When monoclinic Fe3CoNi2 [#12] is calculated with GGA-PBE, the ΔH_f is -0.03 eV per atom.
We ran GGA-PBEsol on ilmenite CdSnO3 [R-3] and found that its ΔH_f is -1.51 eV per atom.
We ran PBE+D3(BJ) on monoclinic Be2CdZnTe2Se2 [#8] and found that its ΔH_f is -0.44 eV per atom.
When YGaAlN3 [P21] is calculated with rev-vdW-DF2, the ΔH_f is -1.29 eV per atom.